Calculations on a Zn atom (neighbours O at 1.89, 1.89 and 1.91 Å; nearest metal Ga at 2.99 Å; 2.59 Å from the defect) at an O vacancy (charge +2; the missing O was bonded to 2 In and 1 Zn; nearest metals In at 2.2 Å, In at 2.4 Å, Zn at 2.6 Å, Zn at 3.7 Å and Zn at 3.7 Å) in amorphous InGaZnO4 of low density (5.53 g/cm³) with LAK ΔSCF on r²SCAN geometries (remark: not checked against measurements; a learned potential made the glass; without the cell's charged background, about 0.2 eV higher per unit of positive charge) yield a Zn 2p core-level shift (CLS) from the mean Zn binding energy in the pristine film of 0.75 eV.